Computed values

Within OFR2, LiCu$_3$ (Pm$\bar{3}$m) is found to have a formation energy from the elements of -0.01 eV per atom. ordered In$_{0.75}$Al$_{0.25}$P$_{0.5}$Sb$_{0.5}$ (Pm) was studied in SevenNet-l3i5 (machine-learned potential), where its average volume per atom equals 29.6 Å³/atom. Mo4AlSn (I422) was studied in r2SCAN meta-GGA, where its average volume per atom equals 16.9 Å³/atom. Within DD-PBE0, SrPbCl$_6$ (R$\bar{3}$m) is found to have a calculated smallest direct gap of 3.276 eV.